Simulation summary

C₁₀H₈Br₂F₂N₂Pd [P-1] was studied in DFT (LDA), where its calculated minimum vertical band gap equals 2.318 eV. Cs3RbF4 [Im-3m] was studied in DFT (LDA), where its calculated minimum vertical band gap equals 5.936 eV. Within hybrid DFT (HSE06), ordered Sr₀.₅Ca₀.₅O [R-3m] is found to have a calculated minimum vertical band gap of 5.199 eV and an orientationally averaged effective hole mass (harmonic average) of 0.844 m_e. Within hybrid DFT (HSE06), ordered In₂.₅Al₀.₅Sb₀.₅P₃.₅ [R3m] is found to have a calculated minimum vertical band gap of 0.929 eV. Within hybrid DFT (HSE06), Al2PAs [P-4m2] is found to have a calculated minimum vertical band gap of 2.228 eV. La₂Bi₄O₉ [C2] was studied in hybrid DFT (HSE06), where its calculated minimum vertical band gap equals 2.613 eV. Pb₃Ge₅Se₂Te₆ [Cm] (-0.5% uniaxial strain along [100]) was studied in rMS-RPBEl, where its calculated minimum vertical band gap equals 0.481 eV. Within r2SCAN0, C14H18Br2At2N2 [P-1] (at 1.5 GPa) is found to have a calculated minimum vertical band gap of 4.092 eV. Within r2SCAN+rVV10, titanium orthosilicate (TiSiO₄) [Cmmm] (on the lattice of GeSiO4) is found to have a calculated minimum vertical band gap of 1.554 eV. sulfur (S) [C2/c] (-0.75% biaxial strain in the (100) plane) was studied in TPSSh, where its calculated minimum vertical band gap equals 3.241 eV. molybdenum trisulfide (MoS₃) [Pnma] (+2.4% biaxial strain in the (001) plane) was studied in B3LYP, where its calculated minimum vertical band gap equals 2.409 eV. PbTi₃O₇ [P2₁/m] (+3% uniaxial strain along [010]) was studied in B1WC, where its calculated minimum vertical band gap equals 3.602 eV.